DFT results

| Compound | Space group | Theory | Result | experiment |
|---|---|---|---|---|
| WSi | P4/nmm | DFT (r2SCAN) | nearest-neighbour bond length d(W–Si) 2.57 Å | - |
| Sc4Ni2CuAg | R-3m | DFT (r2SCAN) | shear modulus G 36.9 GPa; E-modulus 98.9 GPa; Poisson's ratio 0.34; density 5.73 g/cm3; B 104 GPa; Ranganathan–Ostoja-Starzewski anisotropy index 0.03 | - |
| SrAl2SiO3N2 | P212121 | DFT (r2SCAN) | second-order elastic constant C44 68.2 GPa; second-order elastic constant C55 62.2 GPa; second-order elastic constant C66 82.2 GPa | - |
| Rb2SrAs2O6 | C2/m | r²SCAN shifted to the HSE06 gap | RI at 589 nm (along b) 1.72; index of refraction at 589 nm along a principal axis tilted 7° from a 1.73; refractive index n for 589 nm light polarised almost normal to the a–b plane 1.77 | - |
| Co4Ni3Pt | Pmma | DFT (r2SCAN) | magnetization M 1.3 μB/atom | - |
| C16H18O8Zn | C2 | r²SCAN+rVV10 | valence-band separation Ev1 − Ev2 0.00 eV | - |
| AuIn3Sn | C2/m | DFT (r2SCAN) | unscreened plasma energy of the conduction electrons 5.53 eV; lowest of the three principal unscreened plasma energies 5.19 eV; lowest plasmon energy 11.57 eV; quasi-static Q_LSPR (−ε1/ε2) at 633 nm 1.1; solar absorptance of an opaque sample 21 %; luminous transmittance T_lum for a 10 nm thin film 14 % | - |
| K2MgMnBr6 | P21/c | r²SCAN+U+rVV10 | energy above hull (E_hull) 26 meV atom⁻¹; density 3.73 g/cm3 | - |
| TlOsBr6 | C2/c | r²SCAN+rVV10 | nearest-neighbour bond length d(Os–Br) 2.46 Å; nearest-neighbour bond length d(Tl–Br) 3.29 Å | - |
| La3RhIr2Sn3 | P-62m | DFT (r2SCAN) | mean interband ε″ (800–2500 nm) 23 | - |
| RuPd4Al5 | P4/mmm | DFT (r2SCAN) | electric field gradient Vzz at Ru 4.03 ×10²¹ V/m²; EFG asymmetry parameter η at the Ru site 0.00; abs(CQ) for Ru 44.8 MHz; max. NQR freq. (Ru) 13.4 MHz | - |
| C15H18N2O | P-1 | r²SCAN+rVV10 | Bader volume averaged over C sites 9.7 Å³; Bader volume averaged over H sites 6.5 Å³; Bader volume averaged over O sites 14.3 Å³; Bader volume averaged over N sites 14.2 Å³ | - |
| LaTa2Ir2 | I4/mmm | DFT (r2SCAN) | calculated band gap 0.0 eV | - |
| Tutton salt Rb2Mg(SO4)2·6H2O | - | DFT (r2SCAN) | energy above hull (E_hull) 0.0 meV atom⁻¹; cohesive energy Ec 3.98 eV per atom; density 2.41 g/cm3 | density = 2.38 g/cm³ (monoclinic Tutton's salt, single crystal) |
| Ca3AgAl3Sn2 | P-62m | DFT (r2SCAN) | second-order elastic constant C11 101 GPa; second-order elastic constant C12 35.6 GPa; second-order elastic constant C13 27.6 GPa; second-order elastic constant C33 120 GPa; second-order elastic constant C44 51.0 GPa | - |
| Ti6MnCu | I4/mmm | DFT (r2SCAN) | nearest-neighbour bond length d(Ti–Cu) 2.60 Å; nearest-neighbour bond length d(Ti–Mn) 2.60 Å; distance between nearest titanium atoms 2.83 Å | - |